First-principles data

crystal; space group; case; method; remark; mean lateral strain ε_lat [%]
ordered Ge0.75Si0.25; P3m1; uniaxially strained by +1.2% along [1-100]; GGA-PBEsol; -; -0.241
intermetallic KCo2Hg9; P6/mmm; uniaxially strained by -2% along [1-100]; GGA-PBE; -; 0.904
Sn5Ge3Si4; P3m1; -3% uniaxial strain along [1-100]; GGA-PBEsol; -; 0.859
ordered W0.5Mo0.5SeTe; P3m1; uniaxially strained by +1.6% along [1-100]; rev-vdW-DF2; -; -0.314
Li2CuO2; C2/c; -0.5% uniaxial strain along [100]; DFT-LDA; doubtful; 0.104
Sr2Hg4TlIn; R-3m; -1.2% uniaxial strain along [0001]; GGA-PBEsol; -; 0.437
gallium aluminum arsenide GaAl2As3; P3m1; uniaxially strained by -1.6% along [1-100]; GGA-PBEsol; -; 0.410
gallium aluminum antimonide Ga6AlSb7; R3m; uniaxially strained by +1.6% along [0001]; GGA-PBE; -; -0.279
ordered Cd2Sn0.5Si0.5O4; I-4; uniaxially strained by +1.5% along [001]; GGA-PBEsol; -; -0.592
tantalum niobium vanadium nitride Ta2Nb3VN6; P3m1; uniaxially strained by +3% along [1-100]; GGA-PBEsol; -; -0.608
Mo3S5Se3Sn; P3m1; uniaxially strained by -2% along [11-20]; PBE+D3(BJ); -; 0.390
low cristobalite (silica); -; uniaxially strained by +2% along [110]; GGA-PBE; -; 0.026
ordered In0.25Ga0.25Al0.5P; R3m; uniaxially strained by -0.75% along [0001]; GGA-PBEsol; -; 0.168
wurtzite GaN; P63mc; +1% uniaxial strain along [11-20]; GGA-PBEsol; -; -0.247
hafnium niobium aluminum carbide HfNbAlC; P-3m1; uniaxially strained by -1.5% along [0001]; r²SCAN; -; 0.365
titanium molybdenum nitride TiMoN2; P-3m1; uniaxially strained by +1% along [1-100]; GGA-PBE; -; -0.220
chalcopyrite magnesium silicon phosphide; -; uniaxially strained by +0.8% along [001]; GGA-PBEsol; -; -0.293
magnesium lead oxide MgPbO2; P4/nmm; uniaxially strained by +0.8% along [001]; GGA-PBEsol; -; -0.031
2H-CuAlO2; P63/mmc; -4.5% uniaxial strain along [0001]; GGA-PBEsol; doubtful; 1.486
Sc2O2Te; I4/mmm; -1% uniaxial strain along [001]; GGA-PBE; -; 0.149
ordered Mg0.25Zn0.75S; P3m1; uniaxially strained by -3.6% along [0001]; GGA-PBEsol; -; 1.052
zirconium chromium antimonide Zr10CrSb5; I422; uniaxially strained by -1% along [110]; GGA-PBEsol; -; 0.268
palladium selenide Pd4Se; P-42_1c; uniaxially strained by +1.5% along [001]; r²SCAN; -; -0.605
intermetallic PtHg2; P4/mmm; uniaxially strained by +1.5% along [110]; r²SCAN; -; -0.628